Computed values

Compound, Space group, System, Method, Remark, Result
InGa2Al3As6, "P3m1, trigonal", -, PET-OMat-S (machine-learned potential), -, shear modulus (VRH average) 35.25 GPa; VRH Young's modulus 88.59 GPa; elastic stiffness c11 110.6 GPa; elastic stiffness c12 40.72 GPa; elastic stiffness c13 28.89 GPa; elastic stiffness c33 128.2 GPa
Ni3Cu3Ga2, "Pmmm, orthorhombic", -, HSE06, -, shear modulus (VRH average) 68.90 GPa; VRH Young's modulus 180.7 GPa; isotropic Poisson ratio (VRH) 0.311; polycrystalline longitudinal sound velocity 5.296 km/s; isotropic aggregate VS 2.773 km/s; θD from the mean sound velocity 406.5 K
VNi7, "P-6m2, hexagonal", keeping the HfNi7 lattice, PBEsol, -, shear modulus (VRH average) 68.58 GPa; VRH Young's modulus 179.5 GPa; elastic stiffness c11 258.2 GPa; elastic stiffness c12 110.4 GPa; elastic stiffness c13 93.93 GPa; elastic stiffness c33 295.7 GPa
TiCo3Al5, Imm2, -, SevenNet-l3i5 (machine-learned potential), doubtful: it relaxed to a cell whose proportions differ from the given one's by over 8%, shear modulus (VRH average) 18.64 GPa; VRH Young's modulus 52.50 GPa; isotropic Poisson ratio (VRH) 0.408; polycrystalline longitudinal sound velocity 5.231 km/s; isotropic aggregate VS 2.057 km/s; θD from the mean sound velocity 281.0 K
KScTe2, "R-3m, rhombohedral", keeping the RbScTe2 lattice, PBEsol, -, shear modulus (VRH average) 17.06 GPa; VRH Young's modulus 41.99 GPa; elastic stiffness c11 54.54 GPa; elastic stiffness c12 13.92 GPa; elastic stiffness c13 12.59 GPa
BeZnPb2As4, "I-42m, tetragonal", -, MACE-MPA-0 (machine-learned potential), -, shear modulus (VRH average) 19.59 GPa; VRH Young's modulus 52.91 GPa; elastic stiffness c11 79.00 GPa; elastic stiffness c12 52.01 GPa; elastic stiffness c13 49.88 GPa; elastic stiffness c33 70.88 GPa
Hg2ZnSeTe2, P3m1, -, PBEsol, -, shear modulus (VRH average) 15.03 GPa; VRH Young's modulus 40.62 GPa; elastic stiffness c11 65.80 GPa; elastic stiffness c12 34.56 GPa; elastic stiffness c13 32.26 GPa; elastic stiffness c33 82.45 GPa
TaWV2GeSi, "Pm, monoclinic", -, PET-OMat-S (machine-learned potential), -, shear modulus (VRH average) 68.65 GPa; VRH Young's modulus 184.7 GPa; isotropic Poisson ratio (VRH) 0.345; polycrystalline longitudinal sound velocity 5.203 km/s; isotropic aggregate VS 2.531 km/s; θD from the mean sound velocity 346.0 K
antifluorite lithium selenide, "Fm-3m, cubic", -, MACE-MPA-0 (machine-learned potential), -, shear modulus (VRH average) 27.06 GPa; VRH Young's modulus 64.87 GPa; elastic stiffness c11 67.35 GPa; elastic stiffness c12 20.15 GPa; elastic stiffness c44 29.65 GPa; isotropic Poisson ratio (VRH) 0.199
W2MoCo3, "Pmm2, orthorhombic", -, PET-OMat-S (machine-learned potential), -, shear modulus (VRH average) 76.03 GPa; VRH Young's modulus 207.1 GPa; isotropic Poisson ratio (VRH) 0.362; polycrystalline longitudinal sound velocity 5.124 km/s; isotropic aggregate VS 2.384 km/s; θD from the mean sound velocity 337.8 K
ScCu5Au4, "C2/m, monoclinic", -, SevenNet-0 (machine-learned potential), -, shear modulus (VRH average) 22.64 GPa; VRH Young's modulus 64.04 GPa; isotropic Poisson ratio (VRH) 0.414; polycrystalline longitudinal sound velocity 3.518 km/s; isotropic aggregate VS 1.347 km/s; θD from the mean sound velocity 183.2 K
Pt2ZnIn2, "P-3m1, trigonal", at 8 GPa, PET-MAD-S 1.6 (machine-learned potential), -, shear modulus (VRH average) 53.61 GPa; VRH Young's modulus 145.2 GPa; elastic stiffness c11 217.9 GPa; elastic stiffness c12 143.3 GPa; elastic stiffness c13 122.3 GPa; elastic stiffness c33 291.5 GPa